Simulation summary

* Al2 Sc1 Y2 [P4/mbm, tetragonal]: r2SCAN plasma frequency 2.13 eV, rms Fermi velocity ⟨v_F²⟩^(1/2) 2.33 ×10⁵ m/s, ρ0 × λ 27.3 ×10⁻¹⁶ Ω m², lowest plasma frequency ωp 1.95 eV, Drude plasma energy (maximum over directions) 2.46 eV, electrical resistivity times electron mean free path (ρ·λ) for transport along the best axis 20.0 ×10⁻¹⁶ Ω m²
* Ca1 Pt2 Y3 [Pmc2_1, orthorhombic]: r2SCAN plasma frequency 2.00 eV, rms Fermi velocity ⟨v_F²⟩^(1/2) 1.99 ×10⁵ m/s, ρ0 × λ 26.7 ×10⁻¹⁶ Ω m², lowest plasma frequency ωp 1.52 eV, Drude plasma energy (maximum over directions) 2.63 eV, electrical resistivity times electron mean free path (ρ·λ) for transport along the best axis 15.5 ×10⁻¹⁶ Ω m²
* Mn1 Ni4 Pt5 [Pmmm, orthorhombic]: r2SCAN plasma frequency 5.12 eV, rms Fermi velocity ⟨v_F²⟩^(1/2) 3.87 ×10⁵ m/s, ρ0 × λ 9.05 ×10⁻¹⁶ Ω m², lowest plasma frequency ωp 4.29 eV, Drude plasma energy (maximum over directions) 6.16 eV, electrical resistivity times electron mean free path (ρ·λ) for transport along the best axis 6.53 ×10⁻¹⁶ Ω m²
* Pd3Te2Se6 [R-3]: r2SCAN plasma frequency 2.97 eV, rms Fermi velocity ⟨v_F²⟩^(1/2) 3.62 ×10⁵ m/s, ρ0 × λ 22.5 ×10⁻¹⁶ Ω m², lowest plasma frequency ωp 2.67 eV, Drude plasma energy (maximum over directions) 3.11 eV, electrical resistivity times electron mean free path (ρ·λ) for transport along the best axis 20.7 ×10⁻¹⁶ Ω m²
* Mn1 Ni2 Pd8 [C2/m, monoclinic]: r2SCAN plasma frequency 4.37 eV, rms Fermi velocity ⟨v_F²⟩^(1/2) 3.65 ×10⁵ m/s, ρ0 × λ 14.0 ×10⁻¹⁶ Ω m², lowest plasma frequency ωp 4.14 eV, Drude plasma energy (maximum over directions) 4.70 eV, electrical resistivity times electron mean free path (ρ·λ) for transport along the best axis 13.4 ×10⁻¹⁶ Ω m²
* In5 Nb1 Sc6 [Cmmm, orthorhombic]: r2SCAN plasma frequency 2.34 eV, rms Fermi velocity ⟨v_F²⟩^(1/2) 2.54 ×10⁵ m/s, ρ0 × λ 24.9 ×10⁻¹⁶ Ω m², lowest plasma frequency ωp 2.15 eV, Drude plasma energy (maximum over directions) 2.61 eV, electrical resistivity times electron mean free path (ρ·λ) for transport along the best axis 20.7 ×10⁻¹⁶ Ω m²
* Ca3 Ru1 [Pnma, orthorhombic]: r2SCAN plasma frequency 2.05 eV, rms Fermi velocity ⟨v_F²⟩^(1/2) 2.81 ×10⁵ m/s, ρ0 × λ 35.3 ×10⁻¹⁶ Ω m², lowest plasma frequency ωp 1.61 eV, Drude plasma energy (maximum over directions) 2.33 eV, electrical resistivity times electron mean free path (ρ·λ) for transport along the best axis 29.3 ×10⁻¹⁶ Ω m²
* Ba2 O6 Rh1 Ru1 [C2/m, monoclinic]: r2SCAN plasma frequency 0.99 eV, rms Fermi velocity ⟨v_F²⟩^(1/2) 2.44 ×10⁵ m/s, ρ0 × λ 140 ×10⁻¹⁶ Ω m², lowest plasma frequency ωp 0.66 eV, Drude plasma energy (maximum over directions) 1.13 eV, electrical resistivity times electron mean free path (ρ·λ) for transport along the best axis 117 ×10⁻¹⁶ Ω m²
* Au1 Ir2 La2 [Immm, orthorhombic]: r2SCAN plasma frequency 3.72 eV, rms Fermi velocity ⟨v_F²⟩^(1/2) 4.50 ×10⁵ m/s, ρ0 × λ 17.6 ×10⁻¹⁶ Ω m², lowest plasma frequency ωp 3.34 eV, Drude plasma energy (maximum over directions) 3.98 eV, electrical resistivity times electron mean free path (ρ·λ) for transport along the best axis 15.7 ×10⁻¹⁶ Ω m²
* Al3 La2 Pt4 Sn1 [P-4m2, tetragonal]: r2SCAN plasma frequency 4.36 eV, rms Fermi velocity ⟨v_F²⟩^(1/2) 5.29 ×10⁵ m/s, ρ0 × λ 14.3 ×10⁻¹⁶ Ω m², lowest plasma frequency ωp 2.75 eV, Drude plasma energy (maximum over directions) 4.98 eV, electrical resistivity times electron mean free path (ρ·λ) for transport along the best axis 11.1 ×10⁻¹⁶ Ω m²
* Al4 Ba2 Pd1 Si3 [P-4m2, tetragonal]: r2SCAN plasma frequency 3.24 eV, rms Fermi velocity ⟨v_F²⟩^(1/2) 5.74 ×10⁵ m/s, ρ0 × λ 29.4 ×10⁻¹⁶ Ω m², lowest plasma frequency ωp 1.39 eV, Drude plasma energy (maximum over directions) 3.84 eV, electrical resistivity times electron mean free path (ρ·λ) for transport along the best axis 21.4 ×10⁻¹⁶ Ω m²
* Zr3CoIr [C2/m]: r2SCAN plasma frequency 2.51 eV, rms Fermi velocity ⟨v_F²⟩^(1/2) 2.27 ×10⁵ m/s, ρ0 × λ 19.6 ×10⁻¹⁶ Ω m², lowest plasma frequency ωp 2.28 eV, Drude plasma energy (maximum over directions) 2.65 eV, electrical resistivity times electron mean free path (ρ·λ) for transport along the best axis 17.6 ×10⁻¹⁶ Ω m²
* RhTi2Te4 [C2/m]: r2SCAN plasma frequency 1.52 eV, rms Fermi velocity ⟨v_F²⟩^(1/2) 2.10 ×10⁵ m/s, ρ0 × λ 49.6 ×10⁻¹⁶ Ω m², lowest plasma frequency ωp 1.15 eV, Drude plasma energy (maximum over directions) 1.83 eV, electrical resistivity times electron mean free path (ρ·λ) for transport along the best axis 37.6 ×10⁻¹⁶ Ω m²
* Al1 Cu2 Sr2 [C2/c, monoclinic]: r2SCAN plasma frequency 2.96 eV, rms Fermi velocity ⟨v_F²⟩^(1/2) 3.77 ×10⁵ m/s, ρ0 × λ 23.4 ×10⁻¹⁶ Ω m², lowest plasma frequency ωp 2.31 eV, Drude plasma energy (maximum over directions) 3.90 eV, electrical resistivity times electron mean free path (ρ·λ) for transport along the best axis 14.2 ×10⁻¹⁶ Ω m²
* Ni1 Rh3 Zn6 [P2_1/m, monoclinic]: r2SCAN plasma frequency 4.34 eV, rms Fermi velocity ⟨v_F²⟩^(1/2) 5.60 ×10⁵ m/s, ρ0 × λ 15.8 ×10⁻¹⁶ Ω m², lowest plasma frequency ωp 3.72 eV, Drude plasma energy (maximum over directions) 5.14 eV, electrical resistivity times electron mean free path (ρ·λ) for transport along the best axis 10.8 ×10⁻¹⁶ Ω m²
* Co3 Pt3 Ti2 [Pmmm, orthorhombic]: r2SCAN plasma frequency 3.33 eV, rms Fermi velocity ⟨v_F²⟩^(1/2) 4.36 ×10⁵ m/s, ρ0 × λ 22.3 ×10⁻¹⁶ Ω m², lowest plasma frequency ωp 2.63 eV, Drude plasma energy (maximum over directions) 3.75 eV, electrical resistivity times electron mean free path (ρ·λ) for transport along the best axis 16.6 ×10⁻¹⁶ Ω m²